{"compound": "monoclinic GaIn2CeBr6", "space_group": "#14", "method": "r²SCAN+U", "net spin moment [μ_B/atom]": 0.10}
{"compound": "cubic CoNi3S4", "space_group": "#215", "method": "r²SCAN with spin–orbit coupling", "total spin magnetisation (μ₀M_spin) [T]": 0.13}
{"compound": "CH5ClN6", "space_group": "P21/c", "method": "r²SCAN+rVV10", "electron effective mass me* at 16° to [101] [m_e]": 1.5, "electron effective mass me* at 3° to [10−1] [m_e]": 6.0}
{"compound": "orthorhombic SnSO4", "space_group": "#62", "method": "r²SCAN+rVV10", "heat of formation [eV atom⁻¹]": -1.52, "lab value": "formation enthalpy -887 kJ/mol"}
{"compound": "orthorhombic Ga2Cu2PtLa", "space_group": "#65", "method": "r2SCAN", "imaginary part of the dielectric constant due to interband transitions at 3 eV": 11, "imaginary part of the dielectric constant due to interband transitions at 5 eV": 9.2}
{"compound": "orthorhombic MnLuCsO3", "space_group": "#63", "method": "r²SCAN+U", "n-type DOS effective mass [m_e]": 0.52, "conduction band effective density of states Nc at 300 K [per cm³]": 9.3e+18, "ΔE to next CB (same spin) [eV]": 0.66, "hole eff. mass [m_e]": 5.0, "mdh* [m_e]": 10, "valence-band effective DOS at 300 K [per cm³]": 8.5e+20}
{"compound": "tetragonal CeCs2Br2Cl4", "space_group": "#139", "method": "r²SCAN+rVV10", "average partial charge on cesium by Bader partitioning [e]": 0.87, "average partial charge on cerium by Bader partitioning [e]": 2.13, "average partial charge on bromine by Bader partitioning [e]": -0.61, "average partial charge on chlorine by Bader partitioning [e]": -0.66}
{"compound": "orthorhombic SnSbF5", "space_group": "#57", "method": "r²SCAN+rVV10", "mdh* [m_e]": 4.5, "valence-band effective DOS at 300 K [per cm³]": 2.4e+20, "splitting of the top two valence bands [eV]": 0.00}
{"compound": "rhombohedral In3Sr2Ba2", "space_group": "#166", "method": "r2SCAN", "average Bader volume per Ba atom [Å3]": 37.4, "average Bader volume per Sr atom [Å3]": 24.1, "average Bader volume per In atom [Å3]": 54.3}
{"compound": "tetragonal IrBa3O7", "space_group": "#127", "method": "r2SCAN", "mean Ir spin magnetic moment including the spin polarization it induces [μB]": 0.99}
{"compound": "tetragonal Sn2ZnPt9", "space_group": "#123", "method": "r2SCAN", "Pt 5d PDOS per atom integrated over occupied states": 9.0, "occupied Pt 5d band centre relative to EF [eV]": -3.31, "Zn 3d PDOS per atom integrated over occupied states": 10, "occupied Zn 3d band centre relative to EF [eV]": -6.94, "Sn 5s PDOS per atom integrated over occupied states": 1.5, "occupied Sn 5s band centre relative to EF [eV]": -7.87}
{"compound": "Ir2ZrSn", "space_group": "P63/mmc", "method": "r2SCAN", "heat of formation [eV atom⁻¹]": -0.67}
{"compound": "monoclinic PtIr2Rh6", "space_group": "#12", "method": "r2SCAN", "shear modulus G [GPa]": 171, "E-modulus [GPa]": 431, "negative ratio of transverse to axial strain": 0.26, "ρ [g/cc]": 15.8, "bulk modulus of elasticity [GPa]": 302, "universal anisotropy index (5G_V/GR + KV/KR − 6)": 0.23}
{"compound": "tetragonal Ru3Y4Li", "space_group": "#123", "system": "recoil-free γ-ray resonance absorption by ruthenium-99", "method": "r2SCAN", "site-averaged isomer shift δIS (rel. to Ru metal) [mm/s]": -0.10}
{"compound": "Ag2Si2O5", "space_group": "Pbcn", "method": "r2SCAN", "n-type DOS effective mass [m_e]": 0.63, "conduction band effective density of states Nc at 300 K [per cm³]": 1.3e+19, "energy of the next conduction band above the lowest one [eV]": 0.22, "hole eff. mass [m_e]": 3.8, "mdh* [m_e]": 5.2, "valence-band effective DOS at 300 K [per cm³]": 2.9e+20}
{"compound": "monoclinic Cs6HI2Cl3", "space_group": "#12", "method": "r²SCAN+rVV10", "Cl 3p PDOS per atom integrated over occupied states": 5.8, "centre of gravity of the occupied Cl 3p states with respect to the top of the valence band [eV]": -2.55}
{"compound": "Ru3CuGa4", "space_group": "Pmmm", "method": "r2SCAN", "heat of formation [eV atom⁻¹]": -0.33}
{"compound": "rhombohedral ZrCaO3", "space_group": "#148", "method": "r2SCAN", "effective mass of electrons in the (001) plane [m_e]": 2.0, "effective electron mass in the c direction [m_e]": 8.0}
{"compound": "orthorhombic AlGaY", "space_group": "#62", "method": "r2SCAN", "imaginary part of the dielectric constant due to interband transitions at 0.5 eV": 42, "imaginary part of the dielectric constant due to interband transitions at 0.75 eV": 37, "imaginary part of the dielectric constant due to interband transitions at 1 eV": 32, "imaginary part of the dielectric constant due to interband transitions at 1.25 eV": 25, "imaginary part of the dielectric constant due to interband transitions at 1.5 eV": 24, "imaginary part of the dielectric constant due to interband transitions at 2 eV": 23}
{"compound": "orthorhombic ZnIr2Ta", "space_group": "#47", "method": "r2SCAN", "L* (CIELAB colour)": 77, "redness (a*)": 1, "colour coordinate b*": 1, "C*ab": 2}
{"compound": "rhombohedral VB3", "space_group": "#166", "method": "r2SCAN", "smallest boron–boron separation d_min [Å]": 1.69, "nearest-neighbour V–B distance [Å]": 2.14}
{"compound": "tetragonal Al4Ga3CuLa2", "space_group": "#115", "method": "r2SCAN", "hyperbolic spectral bandwidth Δ(ħω) [eV]": 0.00, "mean ε2 over 800–2500 nm (interband only, no Drude term)": 46}
{"compound": "triclinic C10H9Mo2N3O8", "space_group": "#2", "method": "r²SCAN+rVV10", "average partial charge on molybdenum by Bader partitioning [e]": 2.79, "average partial charge on carbon by Bader partitioning [e]": 0.40, "average partial charge on oxygen by Bader partitioning [e]": -1.04, "average partial charge on nitrogen by Bader partitioning [e]": -0.95, "average partial charge on hydrogen by Bader partitioning [e]": 0.17}
{"compound": "cubic CuRuYLa", "space_group": "#216", "method": "r2SCAN", "plasma frequency [eV]": 4.70, "rms Fermi velocity ⟨v_F²⟩^(1/2) [×10⁵ m/s]": 5.25, "ρ0 × λ [×10⁻¹⁶ Ω m²]": 12.2}